- cubic LiBr(100) on a loellingite FeAs2(010) substrate, coincidence cell 2: r²SCAN+rVV10 with HSE06 band edges valence offset (film less substrate) -1.71 eV, conduction offset (film less substrate) 3.10 eV
- Hg4Al6Te13 [No. 217]: r²SCAN+rVV10 magnetic moment 0.0 μB per atom
- tetragonal BaTiO3(100)/cubic Ge(100) interface: r²SCAN+rVV10 shortest distance across 1.97 Å, interface dipole -0.349 eV
- Ta3CoB5 [No. 189]: DFT-r2SCAN computed band gap 0.0 eV
- ε-Ni3N(0001)/antifluorite Na2Te(111) interface: r²SCAN+rVV10 shortest distance across 2.62 Å, interface dipole 3.71 eV
- face-centered cubic Pd(100)/cubic ScPt3(100) interface, coincidence cell 2: r²SCAN+rVV10 work of separation 4.89 J/m², shortest distance across 2.76 Å, contact potential 0.507 eV
- cubic BaZrO3(100) on a cubic TiCoSb(100) substrate, coincidence cell 2: r²SCAN+rVV10 with HSE06 band edges valence offset (film less substrate) -2.50 eV, conduction offset (film less substrate) 0.782 eV
- hexagonal CaTa4O11(10-12)/orthorhombic LaYO3(001) interface: r²SCAN+rVV10 work of separation 2.05 J/m², shortest distance across 1.85 Å, interface dipole 1.33 eV